[RPBE] Si-rich antiphase boundary on (0 0 1) with displacement vector 1/3[0 0 1] in C11b MoSi2 (remark: not checked against measurements): specific energy of the antiphase boundary, referenced to an elemental silicon reservoir = 3.050 J m-2